Calculated properties

[r²SCAN] Zn2HgMg2S5 in I-4m2, at 1.5 GPa: mean atomic volume = 22 Å^3/atom
[PET-OMAD-S (machine-learned potential)] ZnInAlSe4 in I-4: mean atomic volume = 25 Å^3/atom